r2SCAN run on YIn2AlO6 (R3), -0.8% uniaxial strain along [0001] finished: electron effective mass = 0.33 m_e
PBEsol run on GdO3Y (P3m1, no. 156) (remark: doubtful) finished: electron effective mass = 7.83 m_e
LDA (VWN) run on Al2CS (P3m1, no. 156) finished: electron effective mass = 0.38 m_e
LAK run on HfO8SiZr2 (Amm2, no. 38), at the lattice parameters of HfZr2TiO8 finished: electron effective mass = 0.84 m_e